HSE06@PBE predicts that wurtzite aluminum arsenide has a calculated smallest direct gap of 2.411 eV. In experiments on AlAs (F-43m), the smallest direct gap is 3.02 eV (300 K).

DFT-PBE gives K2AgBi (space group Cmcm) (+1.5% uniaxial strain along [100]) a mean electron effective mass of 0.16 electron masses.